Calculated properties

P on the Si site at the (103)[010] symmetric tilt grain boundary in C11b MoSi$_2$ (one solute per 0.99 nm² of boundary area) was studied in r2SCAN meta-GGA (remark: not checked against measurements), where its solute segregation energy to the energetically preferred site from a substitutional site in bulk MoSi$_2$ (negative if bound) equals -0.04 eV.
Within PBEsol on rescaled r2SCAN geometries, a freestanding 0.2-nm-thick (110)-oriented thin film of NiAl in Pm$\bar{3}$m (1 monolayer, 300 K, transport along [1$\bar{1}$0]) (remark: not checked against measurements) is found to have a ballistic electrical conductance per unit transverse length of 4.28 G₀/nm, a ballistic Landauer conductance per cross-sectional area G/A of 1.64 ×10¹⁵ S/m², a Sharvin conductance per unit area relative to the bulk value of 1.59 and a (σ/τ)/(σ/τ)_bulk at equal constant τ of 1.90.